Calculated properties

Formula & Symmetry & Functional & Result \\
\hline
Y2Cu3Ga4Al & P-4m2 & DFT-r2SCAN & average partial charge on yttrium by Bader partitioning 1.70 e; average partial charge on copper by Bader partitioning -0.67 e; average partial charge on gallium by Bader partitioning -0.67 e; average partial charge on aluminum by Bader partitioning 1.30 e \\
CsLuF4 & Cmcm & DFT-r2SCAN & average partial charge on cesium by Bader partitioning 0.93 e; average partial charge on lutetium by Bader partitioning 2.36 e; average partial charge on fluorine by Bader partitioning -0.82 e \\